According to DFT (r2SCAN), Ag1 Dy1 Ge1 in P-62m, No. 189 has a density of 9.28 g/cc, an E_hull (compound itself excluded from the hull) of -73 meV atom⁻¹ and a total density of states (TDOS) at EF of 0.10 per eV per atom.

At the r2SCAN+U level, Li1 Mo1 O3 in Cc, No. 9 shows a density of 4.90 g/cc and an E_hull (compound itself excluded from the hull) of 91 meV atom⁻¹.

According to r2SCAN+rVV10, Ba3SrB8O16 in P2 has a compression modulus of 70 GPa.

According to hybrid DFT (HSE06), Ba3Tm2S6 in I4/mmm (remark: 4f levels left out) has a theoretical electronic band gap of 2.46 eV.

According to DFT (r2SCAN), LiOH·H2O in C2/m, No. 12 has a theoretical electronic band gap of 5.45 eV.

According to DFT (r2SCAN), Ag1 Hf1 Sn1 in F-43m, No. 216 has a density of 10.03 g/cc, an E_hull (compound itself excluded from the hull) of 332 meV atom⁻¹, an E_coh of 4.09 eV/atom and a total density of states (TDOS) at EF of 0.56 per eV per atom.

According to r2SCAN+rVV10, Cu1 Rb1 Sb2 Se4 in Cmcm, No. 63 has a magnetic moment of 0.00 μB/atom.

According to r2SCAN+rVV10, Cd2 Cu1 In1 Se4 in I-42m, No. 121 has a formation enthalpy of -0.62 eV/atom.

At the DFT (r2SCAN) level, Ni4 Pd1 Y1 in F-43m, No. 216 shows a maximum on-site magnetic moment of 0.54 μB, a μ0M of 0.28 T, an abs(P(EF)) of 55 % and an energy advantage of parallel spin alignment over the best alternative arrangement of 13 meV per magnetic atom.

According to DFT (r2SCAN), Ca3NF3 in Pm-3m has an atomic volume of 15.6 Å³ per atom.

At the DFT (r2SCAN) level, rock-salt LaSb in Fm-3m shows a compression modulus of 55 GPa. Experiment gives LaSb (Fm-3m) a bulk modulus of 71.5 GPa.

According to hybrid DFT (HSE06), Co1 Li1 N1 in Pnma, No. 62 has a theoretical direct gap Eg^dir of 1.25 eV.